formula, case, theory, remark, ¹⁰⁵Pd isotropic hyperfine coupling constant A_iso [MHz], Pd-105 anisotropic hf coupling b (A_parallel = a_iso + 2b) [MHz]
alpha-alumina, "substitutional Pd on the Al site, charge -2, spin 1/2, about C1 symmetry, nucleus: Pd with 6 O at 2.07 to 2.43 Å, part of the defect and with the most spin", hybrid DFT (HSE06), "transition-metal guests' couplings missed their lab check; the orbital term is left out, and may be large", 105, -44.4